Calculated properties

With DFT (PBE), we obtain for a neutral O-site vacancy in Nb1 O1 in No. 221 (24-atom simulation cell) a N(E) within ~0.4 eV of E_F of 0.405 states/eV per atom. With PBE+D3, we obtain for a neutral Li-site vacancy in Hg3 Li1 in No. 194 (24-atom supercell at +1.2% (0001) epitaxial strain) a N(E) within ~0.4 eV of E_F of 0.293 states/eV per atom.